Simulation summary

formula	space group	method	formation energy [eV atom⁻¹]
Ca₃Hg₂As₃P	#8	GGA-PBEsol	-0.73
ScBi3S6	R-3	MS-B86bl	-0.63